Formula, Case, Method, Remark, Result
"vacancy-compensated Ca-doped Pca2₁ Hf0.5Zr0.5O2, Ca on 3.12% of cation sites and vacancies on 1.56% of O sites", "(001) film, biaxial strain ε = +2%, one Zr16Hf15CaO63 quasirandom cell, lowest-lying unconstrained +P to −P path found, 32 f.u.", HSE06 on r2SCAN+rVV10 geometries, -, calculated band-gap energy (at the transition state) 5.16 eV
"a stack of MoS2, WS2 and WS2 (bottom to top) in AbA BcB AbA stacking", "sites lettered from the bottom, anions in capitals, strained to a common lattice", rev-vdW-DF2 with spin-orbit coupling, not checked against measurements, calculated band-gap energy 1.00 eV
TiO2 in the rutile structure with Y on 2 of the Ti sites and H on 2 of the interstitial sites in 8 formula units, "lowest arrangement found, stress-free, space group Ima2", HSE06 on r2SCAN+rVV10 geometries, not checked against measurements, calculated band-gap energy 4.08 eV
ferroelectric o-phase (Pca21) of bulk Hf0.5Zr0.5O2, "ordered alloy, at -1% biaxial strain in its (001) plane", HSE06 on r2SCAN+rVV10 geometries, not checked against measurements, calculated band-gap energy 5.77 eV
polar orthorhombic (Pca21) ZrO2 with Mg on 3.12% of the cation sites and compensating vacancies on 1.56% of the O sites, "(111) film at +2% biaxial strain, one quasi-random Zr31MgO63 cell, uniform polarization reversal with oxygen crossing the cation planes, through Pbcm", HSE06 on r2SCAN+rVV10 geometries, -, calculated band-gap energy (at the transition state) 4.93 eV
wurtzite ZnO, "(0001) film at +3% biaxial strain, uniform polarization reversal through the layered hexagonal structure", HSE06 on r2SCAN+rVV10 geometries, -, calculated band-gap energy (at the transition state) 2.86 eV
"vacancy-compensated Y-doped Pca2₁ Hf0.5Zr0.5O2, Y on 6.25% of cation sites and vacancies on 1.56% of O sites", "fully relaxed, one Hf15Zr15Y2O63 SQS, uniform switching through the tetragonal P4_2/nmc structure", HSE06 on r2SCAN+rVV10 geometries, -, calculated band-gap energy (at the transition state) 5.31 eV
wurtzite AlN with Ca on 8.33% of the cation sites and Hf on 8.33% of the cation sites, "(0001) film at -3% biaxial strain, one quasi-random Al40Ca4Hf4N48 cell", r2SCAN, the same calculation in HSE06 missed its lab check, calculated band-gap energy (counting any defect levels) 2.83 eV
"TiO2:Bi,Ta (rutile, 1 Bi_Ti + 1 Ta_Ti in 8 f.u.)", "most stable configuration found, cell and ions fully relaxed, Cm symmetry", DD-PBE0 on r2SCAN+rVV10 geometries, not checked against measurements, calculated band-gap energy 2.55 eV
monoclinic (P21/c) ZrO2 with Mg on 6.25% of the cation sites and compensating vacancies on 3.12% of the O sites, "stress-free, one quasi-random Zr30Mg2O62 cell", HSE06, not checked against measurements, calculated band-gap energy (counting any defect levels) 5.21 eV
w-Zn0.67Mg0.33O containing uncompensated V_O at 6.25% of the O sites, "fully relaxed Zn32Mg16O45 supercell, one special quasi-random structure", HSE06 on r2SCAN+rVV10 geometries, this method missed its lab check, calculated band-gap energy (counting any defect levels) 3.54 eV
wurtzite AlN with Mg on 8.33% of the cation sites and Ta on 4.17% of the cation sites, "stress-free, one quasi-random Al42Mg4Ta2N48 cell, uniform polarization reversal through the layered hexagonal structure", HSE06 on r2SCAN+rVV10 geometries, -, calculated band-gap energy (at the transition state) 2.90 eV